Calculations on gaseous Mo(O)Et (name: ethyloxomolybdenum) with binary-encounter-Bethe (BEB) theory on Hartree-Fock orbitals with an ωB97M-V threshold (remark: not checked against measurements; Hartree-Fock's electronic state may differ from DFT's) yield a total electron ionization cross section at 8 eV of 0.108 Å², a total electron ionization cross section at 10 eV of 0.443 Å², a total electron ionization cross section at 12 eV of 0.957 Å², a total electron ionization cross section at 15 eV of 2.04 Å², a total electron ionization cross section at 20 eV of 4.46 Å² and a total electron ionization cross section at 30 eV of 7.93 Å².
Calculations on gaseous CuCp(SMe2) (name: (cyclopentadienyl)(dimethyl sulfide)copper) with binary-encounter-Bethe (BEB) theory on Hartree-Fock orbitals with an ωB97M-V threshold (remark: not checked against measurements; its ionization threshold is unsure; Hartree-Fock's electronic state may differ from DFT's) yield a total electron ionization cross section at 8 eV of 0.488 Å², a total electron ionization cross section at 10 eV of 1.47 Å², a total electron ionization cross section at 12 eV of 2.43 Å², a total electron ionization cross section at 15 eV of 4.19 Å², a total electron ionization cross section at 20 eV of 8.11 Å² and a total electron ionization cross section at 30 eV of 14.5 Å².